When MnSiO3 (space group C2/c) is calculated with GW (G0W0@r²SCAN), the computed VBM–CBM gap is 4.93 eV.
We ran DFT (r2SCAN) on PtGaTaO6 (space group P42nm) and found that its effective mass of electrons in the (001) plane is 0.52 m_0 and its electron effective mass along the c axis is 1.1 m_0.
We ran DFT (r2SCAN) on Tl2SrNb6Cl18 (space group R-3) and found that its formation enthalpy is -1.67 eV atom⁻¹.
We ran DFT (r2SCAN) on HfCo12B6 (space group R-3m) and found that its Hf 5d contribution to N(EF) in states per eV per Hf atom is 0.49, its Co 3d contribution to N(EF) in states per eV per Co atom is 0.79 and its B 2p contribution to N(EF) in states per eV per B atom is 0.17.
When Cs2MgFe(CN)6 (space group Fm-3m) is calculated with DFT (r2SCAN), the mean Bader charge on cesium atoms is 0.92 e, the mean Bader charge on magnesium atoms is 1.77 e, the mean Bader charge on iron atoms is 1.04 e, the mean Bader charge on carbon atoms is 0.82 e and the mean Bader charge on nitrogen atoms is -1.59 e.
We ran r²SCAN+U shifted to the HSE06 gap on TlNiInF6 (space group P312) and found that its direct absorption edge (α = 1 μm⁻¹) is 5.47 eV, its computed absorption threshold measured from the band-gap energy is 0.38 eV, its direct absorption edge (α = 10 μm⁻¹) is 5.68 eV, its linear absorption coefficient (direct transitions, 589 nm) is 0.00 per μm and its limiting efficiency of a 0.5-micrometre-thick solar cell based on the direct absorption spectrum is 0.0 %.
We ran DFT (r2SCAN) on ZrAg3 (space group Pmmn) and found that its mean Bader basin volume V_Bader of Zr is 14.7 Å³ and its mean Bader basin volume V_Bader of Ag is 19.5 Å³.
We ran DFT (r2SCAN) on Sc3Co4P4 (space group Immm) and found that its C44 is 121 GPa, its C55 is 120 GPa and its C66 is 113 GPa.